Computed values

Crystal & Case & Method & Remark & Result \\
\hline
OH-terminated amorphous SiO₂ (4.1 OH nm⁻²) & etch step (*O)2Si(OH)2 + H3PO4(g) → (*O)Si(OH)2(OPO(OH)2) + *OH (H3PO4 breaking the Si-O back bond; once the site has reacted with 1 H2O), at the Si that starts bonded to O at 1.61, O at 1.63, O at 1.63 and O at 1.63 Å, whose 1.63 Å bond breaks, 1.45 nm² cell & HSE06-D3(BJ)//r2SCAN+rVV10 & not checked against measurements; one patch of a glass that a learned potential made; one site of one small amorphous model; the surface is metastable, as it has a lower form & E_ads = E(surface + reactant) − E(surface) − E(reactant) -1.48 eV; reaction energy ΔEr (product relative to isolated reactants) -1.00 eV; reaction energy from separated reactants to product at the most favorable site found -1.14 eV \\
clean Si(001)-(2×1) under −3.0% biaxial strain & reaction GeH4(g) → GeH3* + H* (dissociative adsorption) at the two atoms of one dimer (bare Si and bare Si), 2.22 nm² cell & r2SCAN+rVV10 & not checked against measurements & adsorption energy before reaction, E(adsorbed) − E(separated) -0.46 eV; ΔE_rxn from the separated reactants to the product -2.35 eV \\